First-principles data

| Crystal | Symmetry | Case | Theory | Mean distance from O to 2 Ge neighbours (for the other of the defect's two O, 64-site cell, one k-point) [Å] | Mean distance from O to 2 Ge neighbours (for one of the defect's two O, 64-site cell, one k-point) [Å] |
|---|---|---|---|---|---|
| diamond-cubic Ge | Fd-3m | interstitial O next to interstitial O, at the measured lattice, charge 0, Cs symmetry | RPBE | 1.818 | 1.815 |